First-principles data

Formula, Space group, Method, Result
tetragonal ScPd15Cu4, "P4/mmm, No. 123", DFT-r2SCAN, occupation n_3d per Sc atom 1.7; Sc 3d-band center vs. EF (occupied states) -2.75 eV; occupation n_4d per Pd atom 9.3; Pd 4d-band center vs. EF (occupied states) -2.69 eV; occupation n_3d per Cu atom 9.8; Cu 3d-band center vs. EF (occupied states) -2.07 eV
tetragonal NaBiWMoO8, "I-4, No. 82", DFT-r2SCAN, occupation n_4d per Mo atom 3.4; VBM-referenced center of mass of the occupied Mo 4d partial DOS -4.22 eV; occupation n_2p per O atom 4.8; VBM-referenced center of mass of the occupied O 2p partial DOS -2.59 eV
hexagonal Ba5In2Al2IrO13Cl, "P6_3/mmc, No. 194", DFT-r2SCAN, occupation n_3p per Al atom 0.8; VBM-referenced center of mass of the occupied Al 3p partial DOS -3.53 eV; occupation n_5d per Ir atom 6.3; VBM-referenced center of mass of the occupied Ir 5d partial DOS -4.27 eV; occupation n_2p per O atom 5.1; VBM-referenced center of mass of the occupied O 2p partial DOS -2.77 eV
TaNi4Ga3, R-3m, DFT-r2SCAN, occupation n_5d per Ta atom 4.1; Ta 5d-band center vs. EF (occupied states) -3.33 eV; occupation n_3d per Ni atom 8.9; Ni 3d-band center vs. EF (occupied states) -2.34 eV; occupation n_4s per Ga atom 1.1; Ga 4s-band center vs. EF (occupied states) -7.76 eV
tetragonal BaCu2Bi2, "P4/nmm, No. 129", r²SCAN+rVV10, occupation n_5p per Ba atom 6.0; Ba 5p-band center vs. EF (occupied states) -13.77 eV; occupation n_3d per Cu atom 9.8; Cu 3d-band center vs. EF (occupied states) -2.86 eV; occupation n_6s per Bi atom 1.8; Bi 6s-band center vs. EF (occupied states) -11.05 eV
orthorhombic BaZn2O3, "Immm, No. 71", DFT-r2SCAN, occupation n_5p per Ba atom 5.9; VBM-referenced center of mass of the occupied Ba 5p partial DOS -11.62 eV; occupation n_3d per Zn atom 9.9; VBM-referenced center of mass of the occupied Zn 3d partial DOS -5.14 eV; occupation n_2p per O atom 5.4; VBM-referenced center of mass of the occupied O 2p partial DOS -2.59 eV
hexagonal Ti5As3N, "P6_3/mcm, No. 193", DFT-r2SCAN, occupation n_3d per Ti atom 2.9; Ti 3d-band center vs. EF (occupied states) -2.33 eV; occupation n_4s per As atom 1.5; As 4s-band center vs. EF (occupied states) -12.38 eV; occupation n_4p per As atom 3.7; As 4p-band center vs. EF (occupied states) -4.51 eV
monoclinic Pd6AuZn3, "P2_1/m, No. 11", DFT-r2SCAN, occupation n_4d per Pd atom 9.5; Pd 4d-band center vs. EF (occupied states) -2.62 eV; occupation n_5d per Au atom 9.7; Au 5d-band center vs. EF (occupied states) -3.98 eV; occupation n_3d per Zn atom 10; Zn 3d-band center vs. EF (occupied states) -7.13 eV
monoclinic TlIn5Cl6, "C2/m, No. 12", r²SCAN+rVV10, occupation n_6s per Tl atom 1.9; VBM-referenced center of mass of the occupied Tl 6s partial DOS -5.11 eV; occupation n_6p per Tl atom 0.8; occupation n_5s per In atom 1.8; VBM-referenced center of mass of the occupied In 5s partial DOS -2.91 eV; occupation n_5p per In atom 0.9
TiIrGa5, P4/mmm, DFT-r2SCAN, occupation n_3d per Ti atom 3.0; Ti 3d-band center vs. EF (occupied states) -2.15 eV; occupation n_5d per Ir atom 8.1; Ir 5d-band center vs. EF (occupied states) -3.64 eV; occupation n_4s per Ga atom 1.0; Ga 4s-band center vs. EF (occupied states) -7.28 eV
C20H32Cl2MnN4O12, P-1, r²SCAN+rVV10, occupation n_2p per N atom 2.1; VBM-referenced center of mass of the occupied N 2p partial DOS -7.92 eV; occupation n_1s per H atom 0.5; VBM-referenced center of mass of the occupied H 1s partial DOS -7.92 eV; occupation n_3d per Mn atom 5.2; VBM-referenced center of mass of the occupied Mn 3d partial DOS -1.55 eV
monoclinic RbPu(SO4)2, "P2/c, No. 13", r²SCAN+U, occupation n_3p per S atom 1.2; VBM-referenced center of mass of the occupied S 3p partial DOS -8.25 eV; occupation n_2p per O atom 4.8; VBM-referenced center of mass of the occupied O 2p partial DOS -4.95 eV
orthorhombic Ti2Zn5Si, "Pbam, No. 55", DFT-r2SCAN, occupation n_3d per Ti atom 3.5; Ti 3d-band center vs. EF (occupied states) -1.67 eV; occupation n_3d per Zn atom 9.9; Zn 3d-band center vs. EF (occupied states) -7.56 eV; occupation n_3p per Si atom 3.5; Si 3p-band center vs. EF (occupied states) -3.70 eV
cubic TaFeIrZn, "F-43m, No. 216", DFT-r2SCAN, occupation n_3d per Zn atom 9.9; Zn 3d-band center vs. EF (occupied states) -7.31 eV
Ba3GaAlGe2, Imm2, DFT-r2SCAN, occupation n_5p per Ba atom 6.0; Ba 5p-band center vs. EF (occupied states) -13.99 eV; occupation n_4s per Ga atom 1.2; Ga 4s-band center vs. EF (occupied states) -6.43 eV; occupation n_4p per Ga atom 2.6; Ga 4p-band center vs. EF (occupied states) -2.46 eV
tetragonal TiRh4Zn3, "I4/mmm, No. 139", DFT-r2SCAN, occupation n_3d per Ti atom 2.7; Ti 3d-band center vs. EF (occupied states) -2.67 eV; occupation n_4d per Rh atom 8.6; Rh 4d-band center vs. EF (occupied states) -2.42 eV; occupation n_3d per Zn atom 10; Zn 3d-band center vs. EF (occupied states) -6.92 eV
monoclinic Ti10O13, "C2/m, No. 12", r²SCAN+U, occupation n_3d per Ti atom 2.4; Ti 3d-band center vs. EF (occupied states) -3.57 eV; occupation n_2p per O atom 5.0; O 2p-band center vs. EF (occupied states) -6.18 eV
orthorhombic YRhSn, "Pnma, No. 62", DFT-r2SCAN, occupation n_4d per Y atom 2.0; Y 4d-band center vs. EF (occupied states) -2.33 eV; occupation n_4d per Rh atom 8.4; Rh 4d-band center vs. EF (occupied states) -2.50 eV; occupation n_5s per Sn atom 1.3; Sn 5s-band center vs. EF (occupied states) -8.08 eV
Co(SO4)2, P1, r²SCAN+U, occupation n_3d per Co atom 6.8; VBM-referenced center of mass of the occupied Co 3d partial DOS -4.89 eV; occupation n_3p per S atom 1.2; VBM-referenced center of mass of the occupied S 3p partial DOS -6.20 eV; occupation n_2p per O atom 4.8; VBM-referenced center of mass of the occupied O 2p partial DOS -3.18 eV
trigonal BiRu2O6, "P-31m, No. 162", DFT-r2SCAN, occupation n_6s per Bi atom 1.8; VBM-referenced center of mass of the occupied Bi 6s partial DOS -9.23 eV; occupation n_6p per Bi atom 1.2; VBM-referenced center of mass of the occupied Bi 6p partial DOS -5.18 eV; occupation n_4d per Ru atom 5.8; VBM-referenced center of mass of the occupied Ru 4d partial DOS -4.08 eV
Ca2Pd9As3, C2/c, DFT-r2SCAN, occupation n_4d per Pd atom 9.3; Pd 4d-band center vs. EF (occupied states) -2.99 eV; occupation n_4s per As atom 1.6; As 4s-band center vs. EF (occupied states) -12.11 eV; occupation n_4p per As atom 3.6; As 4p-band center vs. EF (occupied states) -4.57 eV
cubic ZrNiAuIn, "F-43m, No. 216", DFT-r2SCAN, occupation n_5s per In atom 1.2; In 5s-band center vs. EF (occupied states) -6.71 eV; occupation n_5p per In atom 2.6; In 5p-band center vs. EF (occupied states) -3.43 eV
orthorhombic SrScPO, "Pmc2_1, No. 26", DFT-r2SCAN, occupation n_3d per Sc atom 1.5; VBM-referenced center of mass of the occupied Sc 3d partial DOS -2.74 eV; occupation n_3p per P atom 4.6; VBM-referenced center of mass of the occupied P 3p partial DOS -1.21 eV; occupation n_2p per O atom 5.1; VBM-referenced center of mass of the occupied O 2p partial DOS -3.98 eV
tetragonal Y2TiIr4Si3, "P-4m2, No. 115", DFT-r2SCAN, occupation n_3p per Si atom 2.9; Si 3p-band center vs. EF (occupied states) -4.25 eV